formula & symmetry & system & theory & remark & result & experiment \\
\hline
cubic NaCu2 & Fd-3m & - & PBEsol+SOC & - & density of states N(E) averaged over approximately E_F ± 0.4 eV 0.285 states/eV per atom & - \\
hexagonal WSeTe & P6_3mc & 2D sheet, 2-layer & PBE+D3(BJ) & doubtful & CBM depth below vacuum 4.4 eV & - \\
trigonal MgCdSSe & P3m1 & (11-20)-oriented surface, 8.4 Å slab & DFT-LDA & - & CBM depth below vacuum 4.3 eV & - \\
monoclinic Sn3S2Se4 & C2/m & 2D sheet, 2-layer & HSE06@PBE & - & calculated band-gap energy 1.7 eV & - \\
ε-gallium selenide & - & 2D sheet, 2-layer & DFT-LDA & - & CBM depth below vacuum 4.4 eV & GaSe (phase not stated): electron affinity = 3.35 eV \\
hexagonal SbVSe4 & P-6m2 & Sn(V) defect, (0001) biaxial strain ε_∥ = +2% (ordered-cell indexing), 1 of 4 sublattice sites & rev-vdW-DF2 & - & substitutional energy 2.2 eV & - \\
WMoTe4 & C2/m & sheet, 1 layer & rev-vdW-DF2 & - & calculated smallest valence-to-conduction band gap at the same k-point 1.107 eV & - \\
tetragonal SnSi5Ge6 & P-4m2 & - & MACE-MPA-0 (machine-learned potential) & - & K_0 69 GPa & - \\